Simulation summary

## CaMg2S3 in P-3m1
r²SCAN+rVV10 results
net spin moment: 0.00 μ_B/atom

## InAs–47% GaAs solid solution with 10^18.6 cm⁻³ Zn doping, grown at 700 °C (anion share 0.8)
VASP (PBEsol) results
log10 of the free hole concentration p in cm⁻³: 18.65
acceptor energy level: 0.0181 eV
log10 of the solubility limit in cm⁻³: 20.59
chemical-potential supersaturation: -0.779 eV

## Al_(1−x)Y_x (x = 0.2%) with 80 nm crystallites and Σ5(310) grain boundaries
Our DFT code (PBE) with saddles results
host diffusion activation energy QGB in the covered boundary: 1.13 eV
residual solute content in the grains: 0.040 at%
segregation energy E_seg: -1.39 eV
log₁₀(τ/h): 3.57

## InSbO4 in P2_1/c
HSE06 results
theoretical band gap: 2.81 eV